Simulation summary

According to PBE+D3(BJ), Sn2SSe3 [P2/m] (ε_biax = +1.2% in the (001) plane) has an electron effective mass of 0.29 m_0.
At the DFT-PBEsol level, InGa2Al3As6 [Cm] shows a hole eff. mass (directional harmonic avg.) of 0.144 m_0.
At the DFT-PBEsol level, CdHgSe2 [P3m1] (ε_biax = -4.5% in the (11-20) plane) (remark: without LO-TO splitting) shows a highest-frequency Γ mode without LO–TO splitting of 194 cm⁻¹.
According to r2SCAN+rVV10, CrZrCN [R3m] (remark: not the ground state) has an atomic volume of 10.9 Å^3/atom.